Computed values

PBEsol ΔSCF on r2SCAN+rVV10 geometries run on OH-terminated α-cristobalite SiO2(101) bearing 4.9 single Si–OH groups per square nanometer, surface O atom (bonded to H and Si, and to In of the adsorbate; donating an H bond to O; 0.1 Å below the adsorbate-free surface's top heavy atom) beside the adsorbed product of the step O-H* + InMe3 → O-InMe2* + CH4, coverage 0.61 × 10¹⁴ cm⁻² (remark: its lab check passed, but had no case like this; the product may have lower forms) finished: core-level O 1s binding energy (from the vacuum level of the adsorbate-free surface, calibrated to one measured line) = 538.97 eV, core-level O 1s binding-energy shift (relative to the substrate's own line) = 1.03 eV